Ga2O6Se (No. 136) / r²SCAN / bulk modulus: 216 GPa
V2MoSi6 (C222) / r²SCAN / magnetization M: 0.00 Bohr magnetons per atom
CuGaNi2Sc4 (No. 166) / r²SCAN / ε″ (interband, 3 eV): 9.7 / ε″ (interband, 5 eV): 8.7
delafossite CuInO2 (R-3m) / r²SCAN / splitting of the top two valence bands: 0.31 eV